Computed values

ordered InP0.25As0.75 (#38)
functional: B3PW91
theoretical smallest valence-to-conduction band gap at the same k-point: 0.886 eV

ordered Ge0.5Si2.5N4 (#82), -0.8% biaxial strain in the (001) plane
functional: DFT (PBEsol)
mean atomic volume: 10 Å3/atom

Bi2LuO4Cl (#123)
functional: r2SCAN meta-GGA
average electron effective mass: 0.28 m₀

PbGe (#216)
functional: DFT (PBE)
c44: 21.24 GPa